Rh(100) with adsorbed NH3 by rev-vdW-DF2 (remark: this method missed its lab check) -> adsorption energy (negative if bound) -1.17 eV
AsH3 adsorbed on the clean La2O3(0001) surface of the hexagonal phase, molecularly adsorbed at 0.83 per nm² by RPBE-D3//r2SCAN+rVV10 (remark: not checked against measurements) -> adsorption energy (negative if bound) -0.33 eV
AlH2(hfac) adsorbed on Al/Cu-terminated θ-CuAl2(101), hfac: hexafluoroacetylacetonate by optB88-vdW//rev-vdW-DF2 (remark: the same calculation in rev-vdW-DF2 missed its lab check) -> adsorption energy (negative if bound) -2.17 eV, formation energy (against Al(s), H2O(g), CH4(g), HF(g) and H2(g)) 6.14 eV
W(CO)6 on pristine hexagonal wurtzite ZnO(10-10), molecularly adsorbed at 0.75 per nm² by rev-vdW-DF2//r2SCAN+rVV10 (remark: not checked against measurements) -> adsorption energy (negative if bound) -1.10 eV
OH on bare (11-20)-oriented 4H-SiC, molecularly adsorbed at 0.93 per nm² by HSE06-D3//r2SCAN+rVV10 (remark: the same calculation in r2SCAN+rVV10 missed its lab check) -> adsorption energy (negative if bound) -4.27 eV
H2 adsorbed on Mo(321) precovered with 6.3 I per nm², 1.11 nm² cell by rev-vdW-DF2 (remark: this method missed its lab check on clean surfaces; an adsorbed state may be short-lived) -> adsorption energy (negative if bound) -0.05 eV
NH2 on the fluorinated rutile GeO2(110) surface carrying 5.6 terminal and 5.6 bridging F atoms per nm², molecularly adsorbed at 0.93 per nm² by HSE06-D3//r2SCAN+rVV10 (remark: not checked against measurements; depends on the slab's thickness) -> adsorption energy (negative if bound) -0.27 eV
adsorbed H2 on RhAl(110) (mixed Al/Rh termination, H precoverage 13.8 nm⁻²), A = 1.01 nm² by optB88-vdW//rev-vdW-DF2 (remark: the same calculation in rev-vdW-DF2 missed its lab check on clean surfaces) -> adsorption energy (negative if bound) -0.07 eV
N2O(ads) on bare monoclinic-phase HfO2(001), molecularly adsorbed at 0.95 per nm² by RPBE-D3//r2SCAN+rVV10 (remark: the surface is metastable, as it has a lower form) -> adsorption energy (negative if bound) 0.06 eV
B2H6/GaAs(110), clean surface, molecularly adsorbed at 0.74 per nm² by RPBE-D3//r2SCAN+rVV10 (remark: the same calculation in r2SCAN+rVV10 missed its lab check) -> adsorption energy (negative if bound) -0.26 eV
SiH4 adsorbed on Ru/Si-terminated CsCl-type RuSi(110) precovered with 6.2 CO per nm², 0.97 nm² cell by optB88-vdW//rev-vdW-DF2 (remark: the same calculation in rev-vdW-DF2 missed its lab check on clean surfaces; it may split as it lands) -> adsorption energy (negative if bound) -0.77 eV
MoO2Br2 adsorbed on Si-terminated Mo3Si(110) precovered with 17.7 Mo per nm², 1.35 nm² cell by r2SCAN+rVV10//rev-vdW-DF2 (remark: the same calculation in rev-vdW-DF2 missed its lab check on clean surfaces; it may split as it lands) -> adsorption energy (negative if bound) -8.29 eV
Ru(dmpd)2 adsorbed on Ru(10-15) precovered with 5.9 CO per nm², 1.69 nm² cell, dmpd: 2,4-dimethylpentadienyl by RPBE//rev-vdW-DF2 (remark: the same calculation in rev-vdW-DF2 missed its lab check on clean surfaces) -> adsorption energy (negative if bound) 1.39 eV
SiH2I2 adsorbed on Si(100)-(2×1), with one NH2 and one H on each dimer, and every NH2 on the same side of the row, coverage 0.85 per nm², intact by HSE06-D3//r2SCAN+rVV10 (remark: not checked against measurements; at best metastable, as a reacted form is lower in r2SCAN+rVV10) -> adsorption energy (negative if bound) -0.80 eV
SiCl4 adsorbed on Co/Si-terminated CoSi(100) precovered with 3.2 Me-amd per nm², 1.56 nm² cell, Me-amd: N,N'-dimethylacetamidinate by rev-vdW-DF2 (remark: this method missed its lab check on clean surfaces; the layer has a lower arrangement that the search missed) -> adsorption energy (negative if bound) -0.47 eV
ZrCl4 on clean, adsorbate-free zinc-blende ZnS(110), molecularly adsorbed at 0.82 per nm² by ωB97M-V//r2SCAN+rVV10 (remark: the same calculation in r2SCAN+rVV10 missed its lab check) -> adsorption energy (negative if bound) -1.42 eV
CF2 adsorbed on bare tetragonal SrTiO3(001), TiO2-ended, coverage 0.83 per nm², intact by HSE06-D3//r2SCAN+rVV10 (remark: not checked against measurements; the real surface's reconstruction is left out; at best metastable, as a reacted form is lower in r2SCAN+rVV10) -> adsorption energy (negative if bound) -2.35 eV
SiH3(NiPr2) adsorbed on bare TiN(111), ending in Ti, coverage 1.08 per nm², intact by vdW-DF2 (remark: the same calculation in r2SCAN+rVV10 missed its lab check; at best metastable, as a reacted form is lower in r2SCAN+rVV10) -> adsorption energy (negative if bound) -1.81 eV
atom of fluorine bound to the aluminum-terminated (110) face of Al3Ta already covered with 9.3 carbon atoms per square nanometer, A = 1.4 nm² by r2SCAN+rVV10//rev-vdW-DF2 (remark: the same calculation in rev-vdW-DF2 missed its lab check on clean surfaces; the surface itself rearranges; the layer rearranges into a lower form than its reference; the search may have missed a lower arrangement of the layer; may include a further rebuilding of the surface) -> adsorption energy (negative if bound) -6.88 eV, change in adsorption energy from the clean surface (positive if weaker) -1.46 eV
AlBr2Cl adsorbate on D0₂₃-type ZrAl3(110), Al termination by r2SCAN+rVV10//rev-vdW-DF2 (remark: the same calculation in rev-vdW-DF2 missed its lab check) -> adsorption energy (negative if bound) -2.40 eV, formation energy (against Al(s), HBr(g), HCl(g) and H2(g)) -5.52 eV
Ru(Me-amd)2(CO)2 adsorbed on Al-terminated RuAl(100) precovered with 13.6 H per nm², 1.61 nm² cell, Me-amd: N,N'-dimethylacetamidinate by RPBE//rev-vdW-DF2 (remark: the same calculation in rev-vdW-DF2 missed its lab check on clean surfaces) -> adsorption energy (negative if bound) -0.91 eV, change in adsorption energy from the clean surface (positive if weaker) -0.84 eV
BCl3 on clean α-Al2O3(1-102), molecularly adsorbed at 0.82 per nm² by r2SCAN+rVV10 (remark: not checked against measurements) -> adsorption energy (negative if bound) -2.74 eV
Al(CH3CH(CH2)CH3)Cl2 adsorbed on Al-terminated NiAl(100) by r2SCAN+rVV10//rev-vdW-DF2 (remark: the same calculation in rev-vdW-DF2 missed its lab check) -> adsorption energy (negative if bound) -2.88 eV, formation energy (against Al(s), CH4(g), HCl(g) and H2(g)) -2.24 eV
ZrF3 adsorbed on Si-terminated ZrSi2(021) (axes c < a < b) by r2SCAN+rVV10//rev-vdW-DF2 (remark: the same calculation in rev-vdW-DF2 missed its lab check) -> adsorption energy (negative if bound) -3.27 eV, formation energy (against Zr(s), HF(g) and H2(g)) -6.72 eV
SiCl4 at the Si-terminated (111) surface of CoSi2 precovered by 0.7 iPr-dad per nm², 1.49 nm² cell, iPr-dad: 1,4-diisopropyl-1,4-diazabutadiene by r2SCAN+rVV10//rev-vdW-DF2 (remark: the same calculation in rev-vdW-DF2 missed its lab check on clean surfaces) -> adsorption energy (negative if bound) -0.53 eV
adsorbed Al(CH3)2Cl on Al3Sc(111) (mixed Al/Sc termination, I precoverage 5.2 nm⁻²), A = 1.16 nm² by RPBE//rev-vdW-DF2 (remark: the same calculation in rev-vdW-DF2 missed its lab check on clean surfaces; the layer rearranges into a higher form than its reference, and a lower one may exist) -> adsorption energy (negative if bound) 0.11 eV
RuCp2 adsorbed on amorphous Ta2O5 with 4.7 OH per nm², molecularly adsorbed at 0.79 per nm² by HSE06-D3//r2SCAN+rVV10 (remark: not checked against measurements; one small patch, and a learned potential made the glass; the surface is metastable, as it has a lower form) -> adsorption energy (negative if bound) -1.29 eV
Zr(NMe2)4 adsorbed on a free monolayer of WS2, molecularly adsorbed at 0.72 per nm² by ωB97M-V//r2SCAN+rVV10 (remark: not checked against measurements) -> adsorption energy (negative if bound) -0.94 eV
CH3 adsorbed on Si-terminated MnP-type RhSi(011) (axes b < a < c) precovered with 4.4 PF3 per nm², 1.58 nm² cell by RPBE//rev-vdW-DF2 (remark: the same calculation in rev-vdW-DF2 missed its lab check on clean surfaces) -> adsorption energy (negative if bound) -1.64 eV, change in adsorption energy from the clean surface (positive if weaker) 0.61 eV
TiI4/Al-terminated Al3Ti(110) with an I precoverage of 6.4 nm⁻², A = 1.4 nm² by optB88-vdW//rev-vdW-DF2 (remark: the same calculation in rev-vdW-DF2 missed its lab check on clean surfaces; the layer has a lower arrangement that the search missed) -> adsorption energy (negative if bound) -0.77 eV
adsorbed ethanol on the bare (110) surface of copper, molecularly adsorbed at 0.93 per nm² by vdW-DF2 (remark: the same calculation in r2SCAN+rVV10 missed its lab check) -> adsorption energy (negative if bound) -0.54 eV
SiHCl3 on Si-precovered (11.8 nm⁻²), Si-terminated TaSi2(10-12), A = 1.53 nm² by RPBE//rev-vdW-DF2 (remark: the same calculation in rev-vdW-DF2 missed its lab check on clean surfaces) -> adsorption energy (negative if bound) 0.30 eV